crystal  symmetry  case  method  optical absorption threshold at 10 per micron [eV]  reflectance at 589 nm [%]  589 nm refractive index  extinction coefficient at 589 nm  193 nm refractive index  extinction coefficient at 193 nm
SnSeO5  No. 15  pressurized to 6 GPa  DSH  6.868  7.170  1.731  0.000  2.025  0.106
Li9NS3  Pm-3m  -  HSE  5.121  12.23  2.075  0.000  3.116  0.903
GaCu2AsSe4  No. 82  -  HSE  1.700  31.57  3.021  1.221  2.211  1.856
Cd2Zn2S2SeTe  No. 40  -  PBE0  3.803  18.49  2.509  0.022  2.964  1.653